DFT results

formula & symmetry & case & theory & remark & result \\
\hline
AlP (F-43m) with S on 3.12% of the P sites (7.6×10²⁰ cm⁻³) & - & periodic array of neutral dopants, at the undoped r2SCAN lattice, no spin-orbit coupling & HSE06 on r²SCAN geometries & not checked against measurements & Fermi level relative to the conduction band minimum 0.352 eV \\
antipolar Pbca-HfO$_2$ with 6.25% of the host cations replaced by aluminum and 6.25% by niobium & - & coherent with the (001) plane of the polar phase at +2% biaxial strain, in its own most stable orientation, one SQS supercell (Hf$_{28}$Al$_2$Nb$_2$O$_{64}$) & GGA-PBEsol & not checked against measurements & smallest pseudocubic lattice constant 4.879 Å; length of the middle pseudocubic axis 5.080 Å; longest pseudocubic axis 5.335 Å \\
free-standing (011) slab of polar orthorhombic (Pca21) HfO$_2$ with 8 cation layers & - & bulk P ∥ c, 1×2 cell, 3 × [OH⁻(ads) on the +P face, H⁺(ads) on the −P face] per 74 Å² cell & r²SCAN+rVV10 & not checked against measurements; it may have no barrier to the lower form; only metastable & mean bond distance to the cations for 2-coordinate OH on the positively polarised face 2.23 Å; average Bader charge of OH coordinated to 2 cations on the positively polarized surface -0.71 e \\
amorphous In-Ga-O with In:Ga = 1:1 & - & O atom (bonded to 2 In and 1 Ga; 3.72 Å from the defect) at interstitial H (charge -1; as a hydroxyl; nearest metals Ga at 2.3 Å, Ga at 2.6 Å, In at 2.6 Å, In at 2.9 Å and Ga at 3.1 Å) & HSE06 on r²SCAN geometries & such values missed their lab check; a learned potential made the glass; metals trap two of the electrons, and in HSE06 such forms are almost never as stable as charge +1; includes a lasting rearrangement of the glass & ¹⁷O quadrupole coupling C_Q (eQV_zz/h) 4.70 MHz \\
amorphous 1:4:1 indium-gallium-zinc oxide & - & O atom (bonded to 2 Ga and 1 Zn; 2.80 Å from the defect) at an O vacancy (charge +2; the missing O was bonded to 2 Ga and 1 Zn; nearest metals Zn at 2.0 Å, Ga at 2.4 Å, Ga at 3.0 Å, Zn at 3.5 Å and In at 3.6 Å) & r2SCAN meta-GGA & not checked against measurements; a learned potential made the glass; without the cell's charged background, about 0.2 eV higher per unit of positive charge; with the core hole its sign may differ & initial-state chemical shift of the O 1s binding energy from its mean in the defect-free film 0.14 eV; O 1s binding energy shift in the initial-state approximation, relative to the same atom without the defect 0.13 eV \\
CH3 adsorbed on Ru(0001) precovered with 5.9 CO per nm² & - & 1.02 nm² cell & rev-vdW-DF2 & this method missed its lab check on clean surfaces & adsorption energy E$_{ads}$ (negative = bound) -2.48 eV; change in E$_{ads}$ with respect to the pristine surface (positive = less strongly bound) 0.00 eV \\
reaction Ni(cyclo[C(CHCH3)CHCHCHCH])(EtCp)* → Ni(EtCp)* + cyclo[C(CHCH3)CHCHCHCH]* on Ni/Si-terminated NiSi(010) (axes b < a < c) & - & - & rev-vdW-DF2 & this method puts whole depositions too far uphill; an adsorbate's ring lies on the surface, and has nearly left its metal & energy of reaction with all species adsorbed separately -1.64 eV \\
BN & F-43m & Br on N's site & r²SCAN with HSE06 band edges & an unsure finite-size correction & zero-phonon line for hole capture in charge state +1 4.55 eV; relaxation energy E$_{rel}$ (hole capture, initial charge +1) 1.23 eV; avg. phonon energy (h⁺ capture at q = +1) 106 meV; lower limit of the Huang-Rhys parameter for hole capture at q = +1 11.6; classical barrier for nonradiative hole capture in charge state +1 2.24 eV; photoluminescence linewidth at 300 K for recombination of a valence-band hole with the defect in charge state +1 0.87 eV \\
breaking of the Si-N bond by OH⁻(aq) in SiN_x modeled as the cluster SiF$_3$-NHSiF$_3$ & - & 3 additional explicit water molecules, 1 M etchant, associative mechanism & LC-ωPBE-D3(BJ)/SMD//B3LYP-D4 & this method missed its lab check & ΔG(separated reactants → reactant complex) at 25 °C -30.2 kJ/mol; G(TS1) − ΣG(isolated reactants) at 25 °C (Si–O bond formation and 2 H transfers) 5.8 kJ/mol; G(first intermediate, adduct) − G(separated reactants) at 25 °C -98.4 kJ/mol; ΔG of the second intermediate vs. separated reactants (adduct, 25 °C) -61.9 kJ/mol; free-energy change from the separated reactants to the third transition state at 25 °C (breaking of the Si-N bond and transfer of 2 H) -18.0 kJ/mol; Gibbs free energy change from the separated reactants to the product complex at 25 °C -110.5 kJ/mol \\
α-cristobalite SiO2(101) with 4.9 single silanols per nm² & - & N atom (in C2H9N2Si; bonded to 2 C and Si; accepting an H bond from O) of the adsorbed product of the step O-SiH(NMe2)2* + NH3 → O-SiH(NH2)(NMe2)* + HNMe2 (earlier: SiH(NMe2)3 binds at O-H and loses NMe2 as HNMe2), coverage 0.61 per nm² & r²SCAN on r²SCAN+rVV10 geometries & the product may have lower forms & ground-state QTAIM charge of N -1.54 e; Bader charge on N in the core-hole state, including the charge of the hole -1.32 e; adsorbate's uptake of Bader electrons in response to core ionisation (overstates the charge transfer) 0.12 \\
diamond (carbon) & - & Pt$_\text{C}$, charge -2, spin 1, about C3v symmetry, nucleus: C with 4 C at 1.51 to 1.55 Å, 4.01 Å from the atom with the most spin, mean of 3 alike & PBEsol on HSE06 geometries & the ground state is unsure & A$_{iso}$(¹³C) 10.1 MHz; dipolar ¹³C hyperfine coupling constant T (A∥ = a$_{iso}$ + 2T) 0.86 MHz; atomic spin population (Voronoi partitioning) 0.015 electrons \\
C at an interstitial site near the interface between (1$\bar{1}$00)-oriented 4H-SiC and its SiO$_2$ overlayer & - & 0.9 Å into the 4H-SiC from interface 1, bonded to 3 C at charge +2, bonded to 3 C + 1 Si at charge -2, Fermi level at the VBM of 4H-SiC, against graphite & HSE06 hybrid DFT & one site in one model; includes a wider rearrangement of the stack; not checked against measurements & formation energy for a defect charge of +2 1.28 eV \\
wurtzite GaN & P63mc & In on Ga's site next to a vacancy of N, in its lowest form at each charge & HSE06 hybrid DFT & not checked against measurements & (2+/+) charge transition level above the VBM 0.00 eV; pressure coefficient of the (+2/+1) charge transition level with respect to the valence band edge -37 meV/GPa; pressure coefficient of the energy separation from the (+2/+1) level up to the CBM 75 meV/GPa \\
diamond-cubic Ge & Fd-3m & Bi on Ge's site next to interstitial H, at the measured lattice, charge 0 & r2SCAN meta-GGA & - & ⟨q$_{Bader}$⟩ over 3 Ge atoms at 6.1 Å from the defect centre -0.01 e \\
Ge dangling bond (backed by two O and one Ge) with P in place of the Ge near the interface of GeO2 on Ge(001) (model 2) & - & 1.2 Å from interface 1 on the amorphous GeO$_2$ side & HSE06 hybrid DFT & one site in one model; the defect moves or rebonds away from this site; its depth differs with its charge & net magnetic moment (spin only) in charge state +2 0.00 Bohr magnetons; minimum bond length at the P atom (P–O bond), charge state +2 1.533 Å; intrinsic atomic orbital (IAO) partial charge of P in charge state +2 1.71 e \\
4H-carborundum & - & Cl$_\text{C}$–P$_\text{Si}$ center, 4H polytype, charge +2, on the C site with 4 Si at 1.89 Å and the Si site with 4 C at 1.89 to 1.90 Å, atom: P with 3 C at 1.80 to 1.81 Å and 2 Si at 2.42 to 2.44 Å, part of the defect & HSE06 ΔSCF on r²SCAN geometries & such values missed their lab check, which had only other elements & P 2p core-level binding energy shift relative to substitutional P on the Si site in charge state +1 -1.67 eV \\
excess Nb atom in non-crystalline Si$_3$N$_4$ & - & averaged over the lowest-energy site in each cell & DD-PBE0 on r²SCAN geometries & not checked against measurements; a learned potential made the glass; the guest binds to a flaw of the glass in some cells & (4+/3+) charge transition level above the VBM 0.79 eV; (3+/2+) charge transition level above the VBM 1.32 eV; (2+/+) charge transition level above the VBM 2.14 eV; (+/0) charge transition level above the VBM 2.69 eV \\
(0001) surface of AlN with three quarters of the outermost aluminum atoms bonded to NH$_2$ and the remainder to NH$_3$ & - & band of the wag of NH2 bonded to Al (mixed with the rock of NH2 bonded to Al; Al-N stretch of NH2 bonded to Al; the highest in wavenumber of 4 such; one mode per cell), supercell cross-section 1.0 nm² & GGA-PBEsol & the slab has an unscreened polarization field & harmonic frequency 745 cm⁻¹ \\
HfSiO$_4$ (hafnium(IV) silicate) & I4$_1$/amd & F$_\text{O}$–N$_\text{O}$ center, lowest-energy structure taken separately for each charge & r2SCAN meta-GGA & not checked against measurements & relaxation volume in charge state 0 3.0 Å^3; strain derivative of the formation energy in charge state 0 under tensile biaxial strain in the (001) plane -47 meV/%; strain sensitivity of the defect formation energy under [100] uniaxial tensile stress, signed minimum over orientations (q = 0) -49 meV/%; highest slope of formation energy vs. tensile strain among defect orientations, uniaxial stress along [100], charge 0 4 meV/% \\
beta-gallium sesquioxide & C2/m & Be$_\text{Ga}$–Hf$_\text{Ga}$ center, charge +1, spin 1/2, on the Ga site with 4 O at a mean 1.84 Å and the Ga site with 6 O at a mean 2.00 Å, about C1 symmetry, nucleus: O with 1 Be at 1.60 Å and 2 Ga at 1.83 to 1.94 Å, 2.66 Å from the atom with the most spin & DD-PBE0 on HSE06 geometries & - & ¹⁷O Fermi contact term -3.27 MHz; anisotropic ¹⁷O hyperfine coupling constant b (A∥ = a + 2b) -4.12 MHz; ¹⁷O NQCC 5.57 MHz; atomic spin population (Voronoi partitioning) 0.021 electrons \\
AuAl$_2$ (gold dialuminide) & Fm$\bar{3}$m & B$_\text{i}$, additional low-energy B_i geometry, neighbours Au ×1 and Al ×4, nearest pristine-lattice Au site at 1.40 Å & r2SCAN meta-GGA & not checked against measurements; the lowest interstitial has a host atom off its site, which may take a high barrier to reach & ΔE vs. r2SCAN ground-state site (B coordinated by 8 Al, off-site host Au), excl. ZPE 0.14 eV \\
Si_2Ge≡Ge• dangling bond with added O, near the SiO$_2$/relaxed Si$_{0.5}$Ge$_{0.5}$(001) interface & - & 0.9 Å deep in Si$_{0.5}$Ge$_{0.5}$, measured from interface 1 & HSE06 hybrid DFT & one site in one model; the passivant also bonds to other atoms; its rebonding leaves an atom further out short of a bond & net magnetic moment (spin only) in charge state +1 0.00 Bohr magnetons; minimum bond length at the O atom (O–Si bond), charge state +1 1.623 Å; intrinsic atomic orbital (IAO) partial charge of O in charge state +1 -0.84 e \\
single Nb atom on freestanding h-BN monolayer with a 21.8° tilt grain boundary of pentagon-heptagon (5-7) pairs containing N-N bonds & - & - & rev-vdW-DF2 on r²SCAN+rVV10 geometries & the same calculation in r2SCAN+rVV10 missed its lab check; the highest hop lies on one face, not in the crossing & energy at the penetration transition state, referenced to the free atom -0.25 eV; energy difference between the penetration transition state and an adatom on the pristine sheet, positive if the transition state is higher 0.78 eV \\
pre-reaction complex of the gas-phase silylation RhCl3 + Si2Cl6 → Rh(SiCl3)Cl2 + SiCl4 & - & spin multiplicity 1 & ωB97X-D3(BJ) & a ground state's spin is unsure & entropy minus the summed entropies of the isolated reactants, all at 1 bar and 298 K -191.4 J/(mol K) \\